formula, system, theory, remark, result
CHCHO adsorbed on the Mo(110) surface, -, rev-vdW-DF2, this method missed its lab check, E_f [CH4(g)/H2O(g)/H2(g) reference] 0.92 eV
O adatom on Ru(0001) precovered with 13.8 O atoms per nm², surface cell area 1.02 nm², rev-vdW-DF2, this method missed its lab check on clean surfaces, reaction energy of formation from gaseous H2O and gaseous H2 1.11 eV; adsorption energy difference from the bare surface (positive if weaker) 1.74 eV